First-principles data

According to r²SCAN, Sc6Al2ON (Fm-3m) has an electrons per atom (filled shells, N 2p) of 4.2 and a band centre from the Fermi level (filled shells, N 2p) of -4.73 eV.
According to r²SCAN, Sn2SrZn (P2_1/m, monoclinic) has a formation energy of -0.46 eV per atom.
According to r²SCAN, tetragonal lithium lutetium fluoride has an electron mass (in the ab plane) of 0.56 m_e and an electron mass (along c) of 0.59 m_e.
At the r2SCAN+rVV10 level, Ba2RbS5U (Immm, orthorhombic) shows a nearest neighbours (U–S) of 2.57 Å, a nearest neighbours (Ba–S) of 3.08 Å and a nearest neighbours (Rb–S) of 3.79 Å.